Simulation summary

Within r²SCAN, a Ti2Nb3N5(001) slab (C2/m, no. 12) (9.7 Å film) is found to have a density of states within about 0.2 eV of the Fermi energy of 0.366 states/eV per atom.